Compound  Space group  System  Functional  Oxygen-17 hyperfine interaction tensor eigenvalue closest to zero [MHz]  Intermediate-magnitude principal value of the ¹⁷O hyperfine tensor [MHz]  ¹⁷O HFC principal value A_ii (greatest in magnitude) [MHz]  Core-polarization contribution to the ¹⁷O isotropic hyperfine coupling constant [MHz]
α-Al2O3  R-3c  Ni_i defect, charge +3, spin 1/2, about Ci symmetry, nucleus: O with 1 Ni at 1.85 Å and 4 Al at 1.92 to 2.20 Å, 1.85 Å from the atom with the most spin, mean of 2 alike  HSE06  -9.47  -9.85  -11.6  -1.11